Simulation summary

DFT (r2SCAN) predicts that Mg1 Ni2 Zr1 (space group P4/mmm, No. 123) has a DOS within ~0.2 eV of EF of 0.631 states/eV per atom, an average electron speed at the Fermi level of 4.971 10⁵ m/s, an unscreened plasma energy averaged over polarisation directions of 5.464 eV, an ab-plane unscreened plasma frequency of 5.373 eV, a Drude plasma energy ħω_p along the c axis of 5.641 eV and a ⟨ρλ⟩ (orientational average) of 8.863 10⁻¹⁶ Ω m².
WC predicts that Al1 Pt1 (space group P3m1, No. 156) has a DOS within ~0.2 eV of EF of 0.384 states/eV per atom.
DFT (LDA) gives Pt1 Rh1 V1 W1 (space group Pmmm, No. 47) (+4.5% shear strain between [100] and [001]) a DOS within ~0.2 eV of EF of 0.575 states/eV per atom and an average electron speed at the Fermi level of 5.604 10⁵ m/s.
r2SCAN+SOC gives Ag1 Au3 Bi2 (space group I4/mmm, No. 139) a DOS within ~0.2 eV of EF of 0.427 states/eV per atom.
AM05 gives η-AuSn4 (space group Ccce) a DOS within ~0.2 eV of EF of 0.450 states/eV per atom.
hybrid DFT (HSE06) predicts that Ca1 Ir1 Ru1 Sn2 (space group I-4m2, No. 119) has a DOS within ~0.2 eV of EF of 0.393 states/eV per atom, a Hill shear modulus of 37.43 GPa, a Hill-averaged Young's modulus of 100.1 GPa, an elastic stiffness coefficient c11 of 168.8 GPa, an elastic stiffness coefficient c12 of 61.47 GPa and an elastic stiffness coefficient c13 of 74.30 GPa.
DFT-PBEsol predicts that C1 Hf1 Ti1 (space group Fmmm, No. 69) has a DOS within ~0.2 eV of EF of 0.515 states/eV per atom, a Hill shear modulus of 122.3 GPa, a Hill-averaged Young's modulus of 302.2 GPa, an unscreened plasma energy averaged over polarisation directions of 4.338 eV, a ⟨ρλ⟩ (orientational average) of 12.27 10⁻¹⁶ Ω m² and a ν_VRH of 0.235.
HISS predicts that Ag1 Pd2 Sc1 (space group P4/mmm, No. 123) has a DOS within ~0.2 eV of EF of 0.200 states/eV per atom and an average electron speed at the Fermi level of 4.201 10⁵ m/s.
DFT (LDA) predicts that Pd1 V1 (space group Pmma, No. 51) has a DOS within ~0.2 eV of EF of 1.172 states/eV per atom and an average electron speed at the Fermi level of 2.833 10⁵ m/s.
AM05 predicts that Au1 Rh3 (space group P-6m2, No. 187) (on the lattice of IrRh3) has a DOS within ~0.2 eV of EF of 1.533 states/eV per atom and an average electron speed at the Fermi level of 3.130 10⁵ m/s.
vdW-DF-cx gives Ga1 Ni1 Ti1 (space group P-62m, No. 189) (+1% biaxial strain in the (10-10) plane, other dimensions held) a DOS within ~0.2 eV of EF of 0.669 states/eV per atom.
TASK predicts that Co1 W1 (space group Pmma, No. 51) (+1.5% biaxial strain in the (001) plane) has a DOS within ~0.2 eV of EF of 0.814 states/eV per atom and an average electron speed at the Fermi level of 3.979 10⁵ m/s.